| formula | case | method | remark | result |
|---|---|---|---|---|
| a-InZnO (In:Zn = 1:2) | Zn atom (bonded to 4 O; 2.34 Å from the defect) at interstitial H (charge +1; as a hydroxyl; nearest metals Zn at 2.3 Å, Zn at 2.4 Å, In at 2.5 Å, Zn at 2.5 Å and Zn at 2.6 Å) | r2SCAN meta-GGA | such values missed their lab check; a learned potential made the glass | ⁶⁷Zn quadrupolar coupling constant C_Q -12.9 MHz; electric field gradient asymmetry parameter 0.72 |
| amorphous InGaZnO_x (In/Ga/Zn molar ratio 1/2/1) | Ga atom (bonded to 5 O at 1.86 to 2.08 Å), pristine, quenched model 5 | LAK on r²SCAN geometries | such values missed their lab check; a learned potential made the glass | ⁷¹Ga NMR quadrupolar coupling parameter C_Q -16.1 MHz |
| Ga dangling bond (backed by three N) after H addition, near the Si3N4/GaN(1-100) interface | in the GaN, 0.6 Å away from interface 1 | r2SCAN meta-GGA | one site in one model; a lower structure may be missing; not checked against measurements | energy gain on capture of a free H atom (positive if bound) without change of the charge state 0 3.03 eV; hydrogen binding energy referenced to the isolated atom (Fermi energy at the center of the GaN bandgap, positive if favorable) 1.77 eV; energy gain on capture of a neutral H atom from vacuum (Fermi level at the GaN conduction-band minimum, positive if exothermic) 2.95 eV |
| hydroxylated (1-102) surface of α-Al2O3 with OH coverages of 4.1 nm⁻² (terminal) and 4.1 nm⁻² (bridging) | surface Al atom (bonded to 5 O, and to N of the adsorbate; 1.6 Å below the adsorbate-free surface's top heavy atom) beside intact adsorbed aniline, θ = 0.82 nm⁻² | PBEsol ΔSCF on r²SCAN+rVV10 geometries | - | Al 2p3/2 BE shift from the substrate signal 0.04 eV |
| elementary step c-(CH(O)CHCHCHCHCH)* → C6H6* + O* over W(110) | - | rev-vdW-DF2 | this method missed its lab check | forward activation barrier from the adsorbed reactant 0.21 eV |
| otherwise H-terminated Si(110) | band of the Si-H stretch of SiH bonded to Si (one mode per cell) at the reacting site after the step SiH3* → SiH* + H2(g) (at two bonded surface atoms (Si-SiH3 and Si-H)), cell covering 1.3 square nanometres | r²SCAN+rVV10 | not checked against measurements; the product may have lower forms | per-cell infrared absorption intensity for light polarized normal to the surface 7.5 km/mol |
| InGaZnO4 in a low-density amorphous state at 5.24 g/cm³ | O atom (bonded to 3 Ga; 3.45 Å from the defect) at an O vacancy holding one H (charge -1; as H on metal; the missing O was bonded to 2 In and 1 Zn; nearest metals In at 1.5 Å, In at 1.8 Å, Zn at 2.1 Å, Ga at 3.3 Å and Zn at 3.5 Å) | r2SCAN meta-GGA | not checked against measurements; a learned potential made the glass; it may ionize in a larger cell; metals trap two of the electrons, and in HSE06 such forms are almost never as stable as charge +1; without the cell's charged background, about 0.2 eV higher per unit of positive charge; with the core hole its sign may differ | initial-state O 1s core-level shift (CLS) from the mean O binding energy in the defect-free film 0.00 eV; change in the atom's initial-state O 1s binding energy on introducing the defect -0.25 eV |
| H diffusion along the bcc Mo Σ5[001](310) STGB | - | GGA-PBEsol | the same calculation in r2SCAN missed its lab check | segregation energy relative to the most stable site in bulk Mo (negative = favourable) -0.85 eV |